crystal & method & remark & activation energy from the adsorbed reactant [eV] & energy of the activated complex relative to the reactant in the gas phase [eV] \\
\hline
*MoOI$_{4}$ → *MoOI$_{3}$ + *I on Mo$_{5}$Si$_{3}$(110) (Si-terminated) & optB88-vdW//rev-vdW-DF2 & the same calculation in rev-vdW-DF2 missed its lab check & 0.05 & -4.35 \\